Calculated properties

According to r2SCAN meta-GGA, the F-43m SiGe host with manganese incorporated at 3.12% of the silicon lattice positions (7.3×10²⁰ cm⁻³) (ordered alloy, periodic array of neutral dopants, at the undoped r2SCAN lattice, site symmetry -43m) (remark: not checked against measurements) has a mean nearest-neighbor distance of Mn of 2.451 Å, a displacement of Mn from the lattice site of 0.00 Å, a magnetic moment per dopant of 3.01 μB and a mean nearest-neighbor distance of the replaced atom in the undoped host of 2.402 Å.